an AlAs region 1 µm thick with a doping level of 1 × 10¹⁵ cm⁻³ was studied in VASP (mBJ) (remark: an upper limit), where its log₁₀ of the tunnelling current density Jt at the breakdown voltage equals -20 A/cm².
monoclinic K3LaF6 (P21/c) was studied in r²SCAN, where its net spin moment equals 0.0 μ_B/atom.
orthorhombic Ba3TiTe5 (Imm2) was studied in r2SCAN+rVV10, where its cell volume per atom equals 33 A^3/atom.
Within PBE, K2W3P3 (P-6m2) is found to have a cell volume per atom of 24 A^3/atom.
Within r2SCAN+rVV10, the (01-12) surface plane of rhombohedral sodium hexafluorotantalate (NaTaF6) (R-3) is found to have a valence band maximum below the vacuum level of 10.5 eV.
Y(SH)S (P21/m) was studied in r²SCAN, where its ΔHf equals -1.6 eV per atom.
baddeleyite-type niobium(V) oxynitride(100) surface was studied in r²SCAN, where its valence band maximum below the vacuum level equals 7.0 eV.
hexagonal Y2ThTe3(10-10) surface (P-6m2) was studied in r2SCAN+rVV10, where its surface energy equals 0.9 J/m^2.
Ru(0001), 200 °C, 100 Pa was studied in RPBE, where its lowest exchange energy Eex with the second layer equals 0.00 eV and its OH + H activation energy (Ea) equals 1.08 eV.
Within r²SCAN, Pb4PtZr3O12 (R3c) is found to have a ΔHf of -2.2 eV per atom.
hexagonal YBe2 (P6/mmm) was studied in r²SCAN, where its ΔHf equals 0.0 eV per atom.
rhombohedral Eu2BN2Cl (R-3m) was studied in r²SCAN, where its calculated band gap Eg equals 0.0 eV.